DFT results

parallel bilayer of boron phosphide on WS2 midway between AbA Bc and AbA Ca stacking, anion positions in capital letters, lowest plane first, strained to remove the lattice mismatch by rev-vdW-DF2 in Quantum ESPRESSO on VASP's geometries (remark: not checked against measurements; sensitive to the choice of valence shells) => energy relative to AbA Bc stacking 27.26 meV per unit cell
parallel bilayer of boron phosphide on MoS2 in AbA Ca stacking, anion positions in capital letters, lowest plane first, strained to remove the lattice mismatch by rev-vdW-DF2 (remark: not checked against measurements; sensitive to the choice of valence shells) => energy relative to AbA Bc stacking 40.35 meV per unit cell, d_int (distance between the layers' facing atomic planes) 3.525 Å